Simulation summary

IrS2 (iridium disulfide) [P-3m1] | DFT-r2SCAN | magnetic moment: 0.00 μB/atom
NaCrF6 [R-3] | r²SCAN+U (remark: the magnetic order is undecided) | magnetic moment: 0.12 μB/atom
PdPt3Pb4 [P2_1/m], (210) facet | DFT-r2SCAN | γ_surf: 0.73 J/m2
ZrIrAl5 [P4/mmm] | DFT-r2SCAN | heat of formation: -0.69 eV atom⁻¹